Calculations on Al1 C1 Nb1 Sc2 in P4/mmm with r²SCAN yield a ΔE_f of -0.6 eV atom⁻¹. Calculations on Pb1 S2 Sn1 in Amm2 with M05-2X yield a theoretical direct gap E_g,dir of 3.351 eV.